Calculated properties

Within r2SCAN+rVV10, Mo2Tc in P-3m1 is found to have a calculated density of 10.61 g cm⁻³, an energy relative to the most stable decomposition products of 42 meV atom⁻¹, an energy of cohesion of 6.14 eV atom⁻¹ and an electronic density of states at the Fermi level N(E<sub>F</sub>) of 1.02 per eV per atom.